Computed values

Compound, Symmetry, Theory, Remark, Enthalpy of mixing ΔH_mix from the Fm3̄m end members Zn₂Si and Pb₂Si [meV/atom]
cubic ZnPbSi, F4̄3m, rSCAN, doubtful: it includes the strain energy of another functional's geometry, 185.5
cubic Zn₅Pb₃Si₄, P4̄3m, rSCAN, doubtful: it includes the strain energy of another functional's geometry, 168.4